Task: estimate the SevenNet-0 (machine-learned potential) result for hexagonal Ca₂AuCuP₂ in #187.
Answer: frequency of the lowest Γ-point optical mode (negative values denote imaginary frequencies) 32.26 1/cm

Task: estimate the HSE06 result for trigonal LiSrCuF₆ in #149 (ε_[11̄00] = +2.25%, uniaxial).
Answer: a 5.226 Å, c 5.168 Å, ρ_calc 3.755 g cm⁻³, average nearest-neighbour interatomic distance 1.961 Å, distance from fluorine to the closest atom in its first coordination shell 1.882 Å and maximum first-shell F–neighbour separation r_max 2.059 Å